Calculated properties

Compound & Theory & Remark & log10 k at 100 °C (high-pressure limit, k in cm³ molecule⁻¹ s⁻¹) & log10 k at 200 °C (high-pressure limit, k in cm³ molecule⁻¹ s⁻¹) & log10 k at 300 °C (high-pressure limit, k in cm³ molecule⁻¹ s⁻¹) & log10 k at 400 °C (high-pressure limit, k in cm³ molecule⁻¹ s⁻¹) \\
\hline
the gas-phase ligand exchange MoH(O)2Br + SiH4 → MoH2(O)2 + SiH3Br & transition-state theory with Eckart tunneling on r2SCAN-D4//ωB97X-D3(BJ) & not checked against measurements & -25.1 & -22.6 & -21.0 & -19.8 \\
gas-phase reaction SiF4 + CH3CH2OH → SiF3OCH2CH3 + HF & transition-state theory with Eckart tunneling on CCSD(T)//ωB97X-D3(BJ) & the same calculation in ωB97M-V missed its lab check on rates & -26.1 & -23.6 & -22.0 & -20.8 \\